First-principles data

Compound, Method, Remark, Glass-limit thermal conductivity at 300 K from Cahill's formula [W/m-K], Cahill-Pohl lower limit to the thermal conductivity at high T [W/m-K], Longitudinal sound velocity [km s⁻¹], Transverse elastic wave velocity [km s⁻¹]
amorphous Si81Sr19 oxynitride with 38% N, r2SCAN+rVV10, a learned potential made the glass, 1.2, 1.4, 6.57, 3.75
amorphous aluminum zirconium niobium oxide (Al0.61Zr0.32Nb0.07O1.73), r2SCAN+rVV10, a learned potential made the glass, 1.2, 1.5, 6.71, 3.55
amorphous Ge50Sn15Sb5Te30, r2SCAN+rVV10, a learned potential made the glass; its conductivities tend to be high, 0.38, 0.39, 3.10, 1.74
amorphous zirconium hafnium lanthanum silicon oxide (Zr0.56Hf0.23La0.13Si0.08O1.935), r2SCAN+rVV10, a learned potential made the glass, 0.97, 1.1, 5.37, 2.80